Within GGA-PBEsol, neutral Ru_Cu in intermetallic RuCuAl4 in I422 (periodic cell with 24 atoms) is found to have a N(E) within ~0.4 eV of EF of 0.492 states/eV per atom.